Formula, System, Theory, Remark, "Infrared intensity (per cell, field normal to the surface) [km/mol]"
amorphous SiO2 with 4.1 OH per nm², "band of the bend of OH bonded to Si (the 2nd highest in wavenumber of 3 such; one mode per cell) at the reacting site before the step O-H* + SiH3(NiPr2) → O-SiH3* + HNiPr2, 1.5 nm² cell", PBEsol, "not checked against measurements; one small patch, and a learned potential made the glass", 2.9